Computed values

| crystal | symmetry | case | method | remark | result |
|---|---|---|---|---|---|
| cadmium selenide | F-43m | (100) cleavage, cleaved between atomic layers 1.53 Å apart, one surface Se-terminated and the other Cd-terminated | r2SCAN | - | cleavage stress σ at an opening of 0.15 Å (unrelaxed) 4.82 GPa; cleavage stress σ at an opening of 0.3 Å (unrelaxed) 8.81 GPa; cleavage stress σ at an opening of 0.45 Å (unrelaxed) 11.9 GPa; cleavage stress σ at an opening of 0.6 Å (unrelaxed) 14.1 GPa; cleavage stress σ at an opening of 0.8 Å (unrelaxed) 15.7 GPa; cleavage stress σ at an opening of 0.97 Å (unrelaxed) 16.1 GPa |
| copper | Fm-3m | (100) cleavage through a layer of substitutional Cr on Cu sites, 1 Cr per 4 primitive in-plane unit cells (planar density 3.92 × 10¹⁴ cm⁻²), electrically neutral cell, fracture plane between layers initially 1.79 Å apart | r2SCAN | - | cleavage stress σ at an opening of 2.2 Å (unrelaxed) 4.87 GPa |
| titanium dioxide | P42/mnm | (111) cleavage, rutile structure, corrugated cleavage with 0.24 Å interlock, O termination on both fracture faces | r2SCAN | this cut was chosen for its relaxed work, and a flat one may break fewer bonds | cleavage stress σ at an opening of 0.15 Å (unrelaxed) 23.9 GPa; cleavage stress σ at an opening of 0.3 Å (unrelaxed) 35.7 GPa; cleavage stress σ at an opening of 0.45 Å (unrelaxed) 40.1 GPa; cleavage stress σ at an opening of 0.52 Å (unrelaxed) 40.4 GPa; cleavage stress σ at an opening of 0.6 Å (unrelaxed) 40.1 GPa; cleavage stress σ at an opening of 0.8 Å (unrelaxed) 36.9 GPa |
| titanium nitride | Fm-3m | (100) cleavage through a layer of substitutional Ni on Ti sites, 2.79 Ni/nm² (1 per 4 in-plane primitive cells), charge-neutral cell, cleaved between planes 2.12 Å apart, Ti and N in the outermost layer of both faces | r2SCAN | - | cleavage stress σ at an opening of 0.25 Å (unrelaxed) 28.1 GPa; cleavage stress σ at an opening of 0.38 Å (unrelaxed) 30.4 GPa; cleavage stress σ at an opening of 0.45 Å (unrelaxed) 30.1 GPa; cleavage stress σ at an opening of 0.65 Å (unrelaxed) 26.6 GPa; cleavage stress σ at an opening of 0.9 Å (unrelaxed) 19.6 GPa; cleavage stress σ at an opening of 1.4 Å (unrelaxed) 9.09 GPa |